compound & symmetry & system & method & remark & result \\
\hline
RuInO4 & P2/c & (010) surface plane, 11.4 Å film & optB88-vdW & not the ground state & calculated band gap 0.00 eV \\
ScBiRu2O6 & R3 & - & GGA-PBEsol & doubtful: it relaxed to a cell whose proportions differ from the given one's by over 8% & near-Fermi-level density of states (DOS, window half-width ≈ 0.4 eV) 0.660 states/eV per atom \\
Pd2AsTe & P2_1/c & - & OFR2 & - & near-Fermi-level density of states (DOS, window half-width ≈ 0.4 eV) 0.484 states/eV per atom \\
Sc3Zr3MnAs2 & P31m & - & GGA-PBEsol & - & near-Fermi-level density of states (DOS, window half-width ≈ 0.4 eV) 1.096 states/eV per atom \\
AuTlS2 & P4/mbm & Ga_{Tl}, 1 in 8 & GGA-PBEsol & - & substitution energy E_sub 0.67 eV \\
TaMo7 & R-3m & - & EAM (force field) & - & mean atomic volume 15.9 Å³ per atom \\
MgAgInS3 & Cm & - & CAM-B3LYP & - & calculated band gap 4.54 eV \\
TiNb3Si2 & Fmm2 & - & PET-OMat-S (machine-learned potential) & - & VRH shear modulus G 89.36 GPa; Young's modulus E in the Hill approximation 228.2 GPa; ω_max(Γ) of the simulation cell 403.7 1/cm; formation energy referenced to the I4/mcm phases of Ti2Si and Nb2Si 1.495 meV/atom; Poisson's ratio νH in the Hill approximation 0.277; longitudinal wave speed cL in a polycrystal 6.677 km s⁻¹ \\
ZnGa4GeN6 & Cm & Sn substituting for Ga (site 1 of 2), 1 in 12 & HSE & - & calculated largest energy gap near the Fermi level 2.091 eV; calculated occupied-unoccupied gap 0.000 eV \\
La2CoRh3Pt6 & C2/m & - & GGA-PBEsol & not the ground state & near-Fermi-level density of states (DOS, window half-width ≈ 0.4 eV) 0.911 states/eV per atom; spin polarisation near the Fermi level -15.00 %; VRH shear modulus G 82.47 GPa; Young's modulus E in the Hill approximation 216.4 GPa; maximum local spin moment 1.260 μB; formation energy referenced to the Cmmm phases of LaRh2Pt3 and LaCo2Pt3 6.633 meV/atom \\
Ba2In6Sn & P-3m1 & - & HSE & - & calculated band gap 0.00 eV \\
SiSn & Fmmm & (001) surface plane, 21.9 Å film, hydrogen-capped & rev-vdW-DF2 & - & work function φ 4.20 eV \\
Li2MgZnN2 & R3m & - & rSCAN & - & calculated largest energy gap near the Fermi level 1.825 eV; calculated occupied-unoccupied gap 1.825 eV \\
ZrMnZn3Cu & R3m & - & LDA & - & polycrystalline transverse sound velocity 2.991 km s⁻¹; θD from elastic constants 416.7 K \\
γ-SrRh2As2 & - & (101) surface plane, 15.2 Å film & r²SCAN & - & average nearest-neighbor distance ⟨dNN⟩ 2.567 Å; film thickness t from the outermost nuclear positions 14.37 Å; minimum nearest-neighbour distance 2.340 Å \\
RhPd & P3m1 & (11-20) surface plane, 5.4 Å film & HSE & - & work function φ 4.92 eV \\